GGA-PBEsol run on Ni₇Ti₂ (C2/m, monoclinic) finished: density of states within about 0.2 eV of the Fermi energy = 0.976 states/eV per atom
PET-OMat-S (machine-learned potential) run on Pt₅Ni₃Si₄ (I4̄2m, tetragonal), I-42m order with 75% unlike pairs finished: formation enthalpy = -0.62 eV per atom
r²SCAN+rVV10 run on Al₃GaInSb₅ (Cm, monoclinic) (remark: doubtful) finished: average electron effective mass = 0.17 m0
r²SCAN+rVV10 run on Al₃Ni₄W (I4/mmm, tetragonal), +2% uniaxial strain along [001] finished: volume per atom = 12.3 Å3/atom
r²SCAN+D3(BJ) run on TiSnTaS6 (P3m1), +1% uniaxial strain along [11-20] finished: volume per atom = 20.6 Å3/atom
GGA-PBEsol run on Zn₄MgS₃Se₂ (I4̄m2, tetragonal) finished: formation enthalpy = -0.84 eV per atom
PET-OMat-S (machine-learned potential) run on Ca₄K₄AsP₃ (Amm2, orthorhombic) finished: volume per atom = 32.3 Å3/atom
LDA run on lithium aluminum disulfide (I4̄2d, tetragonal) finished: theoretical E_g = 3.24 eV
HSE06+D3(BJ) run on C14H12N2O4 (P-1) (remark: doubtful) finished: orientationally averaged effective hole mass (harmonic average) = 3.537 m0
r²SCAN run on Ga₅Cu₂Ba (Immm, orthorhombic) finished: volume per atom = 18.7 Å3/atom
SOGGA11 run on BiZrPt₁₆ (C2/m, monoclinic) finished: density of states within about 0.4 eV of the Fermi energy = 0.906 states/eV per atom
GGA-PBEsol run on AgSrAs (P6̄m2, hexagonal) finished: B_0 = 56 GPa